r²SCAN+rVV10 run on Pd2AuGaO5 (P2_1/m) finished: volumetric mass density = 8.54 g/cc, energy above the convex hull of competing phases = 42 meV per atom, E_coh = 4.23 eV per atom, total DOS at the Fermi energy = 0.10 per eV per atom
r²SCAN+U run on LuCu6O8 (Pm-3) finished: volumetric mass density = 6.96 g/cc, energy above the convex hull of competing phases = 132 meV per atom, total DOS at the Fermi energy = 0.17 per eV per atom
r2SCAN run on ScIn3O3 (C2/m) finished: volumetric mass density = 6.16 g/cc, energy above the convex hull of competing phases = 105 meV per atom, E_coh = 4.76 eV per atom, total DOS at the Fermi energy = 0.13 per eV per atom
r²SCAN+rVV10 run on Mg5CBi2 (C2/m) finished: volumetric mass density = 5.39 g/cc, energy above the convex hull of competing phases = 48 meV per atom, E_coh = 2.88 eV per atom, total DOS at the Fermi energy = 0.02 per eV per atom
r²SCAN+rVV10 run on HgGa2S2 (Pbca) finished: volumetric mass density = 5.64 g/cc, energy above the convex hull of competing phases = 98 meV per atom, E_coh = 3.11 eV per atom
r²SCAN+U run on FeTiO3F (Cc) finished: volumetric mass density = 4.36 g/cc [experimental value: FeTiO3F (rutile, P42/mnm): density 4.39 g/cm³ (X-ray density, X-ray cell)]
r²SCAN+U run on NaCuO2 (Cmcm) finished: volumetric mass density = 3.82 g/cc, energy above the convex hull of competing phases = 12 meV per atom
r2SCAN run on La2Co3O7 (P2_1) finished: volumetric mass density = 5.68 g/cc, energy above the convex hull of competing phases = 95 meV per atom, E_coh = 5.73 eV per atom